Simulation summary

monoclinic ordered PtS0.5Te1.5 (C2/m), nanosheet, 1L by rVV10 → cleavage energy E_cl 0.39 J m-2